First-principles data

zinc-blende BP (space group F-43m) by RPBE -> bulk modulus B 155 GPa [observed: bulk modulus 172 GPa]